First-principles data

According to r2SCAN-L, Fe3Pt2PdNi2 intermetallic (Pmmm, #47) (remark: doubtful: it includes the strain energy of another functional's geometry) has a formation energy of -0.14 eV/atom. According to rev-vdW-DF2, ScSe3Si (R-3, #148) has a theoretical band gap of 1.20 eV.